[MACE-MPA-0 (machine-learned potential)] Mg1 Ni2 Si2 Y1 (P-3m1), (11-20) slab, 4.0 Å film: E_surf = 1.30 J/m2
[MS2] rock-salt SrS (Fm-3m), (110) surface, 6.3 Å film (remark: doubtful: it includes the strain energy of another functional's geometry): E_surf = 0.97 J/m2
[GAM] Mo1 Pt4 (I4/m), (100) slab, 9.3 Å film (remark: doubtful: it includes the strain energy of another functional's geometry): E_surf = 2.41 J/m2
[r²SCAN] ordered PbSe0.5Te0.5 (P2/m), (110) slab, 3.8 Å film: E_surf = 0.46 J/m2
[MACE-MPA-0 (machine-learned potential)] MgCo5Ga4 (P4/mmm), (110) surface, 6.1 Å film: E_surf = 1.52 J/m2
[GGA-PBEsol] Br1 Ca1 H1 S1 (P6_3mc), (11-20) slab, 8.7 Å film: E_surf = 0.32 J/m2
[WC] Cu2 Ni2 Ru1 (R-3m), (11-20) slab, 8.9 Å film (remark: doubtful: it includes the strain energy of another functional's geometry): E_surf = 2.68 J/m2
[r²SCAN] Cs1 La1 Te2 (R-3m), (11-20) slab, 7.0 Å film: E_surf = 0.47 J/m2
[vdW-DF3-opt1] Y2TeSe (P4mm), (110) surface, 8.7 Å film (remark: doubtful: it includes the strain energy of another functional's geometry): E_surf = 0.59 J/m2
[r²SCAN] Co2 Rh3 Ru1 (P3m1), (11-20) slab, 4.0 Å film: E_surf = 2.54 J/m2
[MS-B86bl] Al1 Ga2 Zr1 (I-4m2), (100) slab, 7.7 Å film (remark: doubtful: it includes the strain energy of another functional's geometry): E_surf = 1.65 J/m2
[GGA-PBEsol] C2 N2 Ta1 Ti3 (R-3m), (11-20) slab, 4.6 Å film: E_surf = 3.53 J/m2
[PET-OMAD-S (machine-learned potential)] LaRhGa (P63/mmc), (11-20) surface, 8.7 Å film (remark: doubtful: the cells may differ in a second way, such as a distortion that only some of them made, so their differences needn't come from the stated change): E_surf = 1.06 J/m2
[GGA-PBEsol] Br2 Cl1 Tl3 (Immm), (010) slab, 13.0 Å film: E_surf = 0.08 J/m2
[PET-OMAD-S (machine-learned potential)] Au2 Ba5 Rh1 (Pbam), (100) slab, 9.0 Å film: E_surf = 0.17 J/m2
[PET-OMAD-S (machine-learned potential)] CaRhGeSi2 (I4mm), (100) surface, 4.2 Å film: E_surf = 1.09 J/m2